DFT results

With r²SCAN, we obtain for an ordered alloy with Sn on 1 of 2 Ge sites in Ge (Fd-3m) (neutral GeSn cell of symmetry F-43m, in tension along [111], other stresses relaxed) a minimum Ge–Sn distance at maximum stress among atoms that are neighbors in the unstrained crystal of 2.7 Å and a length of the longest original Ge–Sn bond at the stress maximum of 3.03 Å.